Computed values

| Crystal | Symmetry | System | Method | Result | measured |
|---|---|---|---|---|---|
| NiCuIn$_2$ | P4/mmm | - | DFT-PBE | density of states within about 0.4 eV of the Fermi level 0.319 states/eV per atom | - |
| lanthanum | - | (10$\bar{1}$0)-oriented film, approx. thickness 10 Å, Sc instead of the outermost La | DFT-PBEsol | density of states within about 0.2 eV of the Fermi level 2.183 states/eV per atom | - |
| NbAlN$_2$ | P$\bar{3}$m1 | (11$\bar{2}$0) slab, 4.3 Å thin film | DFT-r2SCAN | work function 3.64 eV | - |
| corundum-type indium oxide | - | (0001) slab, 7.2 Å thin film | DFT-PBEsol | electron affinity 5.16 eV | In2O3 (Ia-3): electron affinity 4.5 eV |
| MoSeTe | P$\bar{3}$m1 | nanosheet, 2-layer-thick film | DFT (LDA) | electron affinity 4.66 eV | - |
| Zr$_3$TaC$_4$ | Pm$\bar{3}$m | hafnium at the zirconium position (HfZr), 1 of 12 replaced | r2SCAN+SOC | density of states within about 0.4 eV of the Fermi level 0.214 states/eV per atom | - |
| Co$_3$CuAg$_2$Sn$_2$ | Pmm2 | - | PET-OMat-S (machine-learned potential) | volume 15.3 Å³ per atom | - |
| Ga3PAs2 | Imm2 | (010) surface, 18.0 Å film | DFT-PBE | calculated band gap 0.96 eV | - |